Calculated properties

formula & case & method & slab LUMO energy relative to vacuum after the reaction step (any gaseous product removed) [eV] \\
\hline
α-cristobalite SiO2(101) with 4.9 single silanols per nm² & reaction O-H* + SiH3(NsBu2) → O-SiH2(NsBu2)* + H2 (first ligand exchange; NsBu2 = di-sec-butylamido), 1.63 nm² cell & HSE06-D3(BJ)//r²SCAN+rVV10 & -0.91 \\
hydroxylated monoclinic-phase ZrO₂(-111) at 4.5 bridging OH per nm² & reaction O-Ti(OiPr)3* + H2O → O-Ti(OH)(OiPr)2* + iPrOH (co-reactant's ligand exchange; following O-H* + Ti(OiPr)4 → O-Ti(OiPr)3* + iPrOH; the grafted Ti is bonded to two O of the surface), lateral cell size 1.33 nm² & HSE06-D3(BJ)//r²SCAN+rVV10 & -1.56 \\